Computed values

Within r²SCAN+rVV10, Ni$_3$ReO$_6$ [R3, no. 146] is found to have an atomic volume of 9.9 Å³ per atom.